First-principles data

Formula, Symmetry, Method, Density of states within about 0.2 eV of the Fermi energy [states/eV per atom], Spin polarization ratio near the Fermi energy [%], max. atomic spin moment ms [μ_B]
Y2FeAl3, R-3m, DFT-LDA, 0.894, -25.79, 1.913